Simulation summary

VHfSe4 [C2/m, monoclinic] by DFT-PBEsol -> magnetic moment per atom 0.18 μB per atom
TiFe2Ni3O8 [C2/m] by DFT-PBEsol (remark: doubtful) -> magnetic moment per atom 0.29 μB per atom [experimental value: Ni1.5FeTi0.5O4 (alloy, spinel, Fd-3m): saturation moment per atom 0.207 μB (from measurements above 20 K)]
α-titanous chloride by PBE+D3(BJ) -> magnetic moment per atom 0.25 μB per atom
Co6Fe4NiPt [Fmm2] by DFT-PBEsol -> magnetic moment per atom 1.73 μB per atom
RuCo [P4/mmm, tetragonal] by AM05 -> magnetic moment per atom 0.25 μB per atom
SrCuFeO3 [Amm2], (010) surface, 7.9 Å film by PBEsol+U -> magnetic moment per atom 0.67 μB per atom
Ir4ScSm [F-43m, cubic] by revPBE -> magnetic moment per atom 0.90 μB per atom
Ni3Pt [C2/m, monoclinic], (100) slab, 12.7 Å thick by DFT-PBEsol -> magnetic moment per atom 0.63 μB per atom
nickel (Ni), (11-20)-oriented slab, ≈8 Å thick, Ni → Co substitution at the outermost Ni sites by DFT-PBE -> magnetic moment per atom 1.04 μB per atom
AgCo3 [Pmmn, orthorhombic], (100) slab, 4.1 Å thick by DFT-PBE -> magnetic moment per atom 1.35 μB per atom
KMnS2 [C2/c] by DFT-PBE -> magnetic moment per atom 0.50 μB per atom
tetragonal iron monotelluride [P4/nmm, tetragonal], freestanding sheet, 2-layer by rev-vdW-DF2 -> magnetic moment per atom 0.99 μB per atom
CoCu2 [C2/m], (100) surface, 6.1 Å film by DFT (r2SCAN) (remark: doubtful: the run may have ended in a false, metastable or unconverged electronic or spin state) -> magnetic moment per atom 0.58 μB per atom
Sn4Ni5Co3V4 [P-43m, cubic] by AM05 -> magnetic moment per atom 0.00 μB per atom
NiPd [P-3m1] by DFT-PBE -> magnetic moment per atom 0.51 μB per atom
CsCl-type FeCo by DFT-PBEsol -> magnetic moment per atom 2.27 μB per atom [experimental value: saturation moment per atom 2.5 μB (0 K)]
CrTiZrN3 [Imm2], (010) surface, 8.8 Å film by DFT (r2SCAN) -> magnetic moment per atom 0.40 μB per atom
BaMn2P2, (101) film, about 11 Å thick, with Sb for the outermost P by DFT (r2SCAN) -> magnetic moment per atom 1.01 μB per atom
FeNiB [Fmmm], (110) surface, 7.1 Å film by DFT-PBEsol -> magnetic moment per atom 0.71 μB per atom
PVO4 [I-4, tetragonal] by WC -> magnetic moment per atom 0.33 μB per atom
lithium iron dioxide (LiFeO2) [R-3m, rhombohedral], (11-20) slab, 5.6 Å thick by DFT-PBEsol -> magnetic moment per atom 0.75 μB per atom
elemental iron (Fe), (001)-oriented slab, ~14 Å thick by DFT-PBE (remark: doubtful) -> magnetic moment per atom 1.21 μB per atom
corundum vanadium trioxide, (0001) slab, 4.7 Å thick by DFT-PBEsol -> magnetic moment per atom 0.80 μB per atom
CoMnEuAs2 [I-4m2, tetragonal] by DFT-PBEsol -> magnetic moment per atom 1.37 μB per atom